Computed values

At the DFT (r2SCAN) level, the (110) surface plane of Ti₄FePd₃ (P4/mmm) (slab thickness = 6.0 Å) shows a calculated band gap of 0.00 eV. According to DFT (r2SCAN), the (100) surface of YAg2GaAl (P4/nmm) (4.1 Å film) has a calculated band gap of 0.00 eV. According to hybrid DFT (HSE06), the (010) surface plane of Ti₂RuCoSi₂ (Pmn2₁) (slab thickness = 12.2 Å) has a calculated band gap of 0.00 eV. At the hybrid DFT (HSE06) level, NaCoF3 (Cmcm) shows a calculated band gap of 4.88 eV. According to HISS+SOC, the (112̄0) surface plane of Cs₄ZnAs₂ (R3̄m) (slab thickness = 15.4 Å) has a calculated band gap of 1.02 eV. At the DFT-PBEsol level, Y3ZnGa2 (P4/mmm) shows a calculated band gap of 0.00 eV. According to GW (G0W0@r²SCAN), SrGeF (C2/m) has a calculated band gap of 1.39 eV. At the PBEsol+DMFT level, the (001) surface plane of MoPt₆Ni₅ (Immm) (slab thickness = 5.7 Å) shows a calculated band gap of 0.00 eV. At the HISS level, FeCoNi2Pt4 (I4/mmm) shows a calculated band gap of 0.00 eV. At the hybrid DFT (HSE06) level, the (0001) surface plane of Ti₂Pt₃Zn₂ (R3̄m) (slab thickness = 19.9 Å) shows a calculated band gap of 0.00 eV. At the mBEEF level, SrTeF₆ (C2/m) shows a calculated band gap of 4.72 eV. According to r²SCAN+SOC, the (112̄0) surface plane of CuSiAsS (R3m) (slab thickness = 9.4 Å) has a calculated band gap of 0.43 eV.